DFT results

When Pb_S defect in a free-standing 2H-MoS2 monolayer is calculated with HSE06 (remark: not checked against measurements), the formation energy when neutral (from fcc Pb and α-S) is 2.64 eV.

We ran rev-vdW-DF2 on Cl on S's site beside a vacancy of S across the layer in free-standing monolayer 2H-WS2 (remark: a lower bound, as the guest's own compounds aren't counted; not checked against measurements) and found that its ΔEf, neutral charge state, W-rich, Cl supplied by Cl2 gas is 1.42 eV and its ΔEf, neutral charge state, S-rich, Cl supplied by Cl2 gas is 3.91 eV.

We ran HSE06 on Os_W defect in a free-standing 2H-WSe2 monolayer (remark: a hybrid suits the metal reservoir poorly; a lower bound, as the guest's own compounds aren't counted; not checked against measurements) and found that its formation energy of the neutral defect (W-rich, Os from hcp Os) is 2.53 eV and its formation energy of the neutral defect (Se-rich, Os from hcp Os) is 0.59 eV.

We ran r2SCAN+rVV10 on an Ti atom at an interstitial site inside a suspended 2H-MoSe2 monolayer (remark: the same atoms are lower as another defect; not checked against measurements) and found that its q = 0 formation energy w.r.t. hcp Ti is 2.40 eV.

We ran rev-vdW-DF2 on iodine atom replacing selenium in a free-standing 1T-PtSe2 monolayer (remark: a lower bound, as the guest's own compounds aren't counted; not checked against measurements) and found that its uncharged-defect formation energy (Pt-rich, μ_I from solid I) is 0.61 eV and its uncharged-defect formation energy (Se-rich, μ_I from solid I) is 1.05 eV.

When interstitial S inside the layer in free-standing monolayer WSSe (Janus 2H) is calculated with HSE06 (remark: the same atoms are lower as another defect; not checked against measurements), the E_f (q = 0) vs. α-S is 5.52 eV.

When Ta substituting for B in free-standing single-layer h-BN is calculated with r2SCAN+rVV10 (remark: depends on the cell's size; a lower bound, as the guest's own compounds aren't counted; not checked against measurements), the formation energy at q = 0 under boron-rich conditions with body-centered cubic tantalum as the Ta source is 6.47 eV and the formation energy at q = 0 under nitrogen-rich conditions with body-centered cubic tantalum as the Ta source is 3.78 eV.

We ran HSE06 on the Hf_Mo-V_Te defect pair in a free-standing 2H-MoTe2 monolayer (remark: a lower bound, as the guest's own compounds aren't counted; not checked against measurements) and found that its formation energy of the neutral defect (Mo-rich, Hf from hcp Hf) is 1.05 eV and its formation energy of the neutral defect (Te-rich, Hf from hcp Hf) is 0.55 eV.

We ran r2SCAN+rVV10 on zinc atom replacing tin in a free-standing 1T-SnSe2 monolayer (remark: not checked against measurements) and found that its formation energy when neutral (from hcp Zn and α-Sn) is 1.23 eV.

When an adatom of Cu on free-standing monolayer phosphorene is calculated with r2SCAN+rVV10 (remark: not checked against measurements), the E_form (neutral, fcc Cu reference) is 1.54 eV.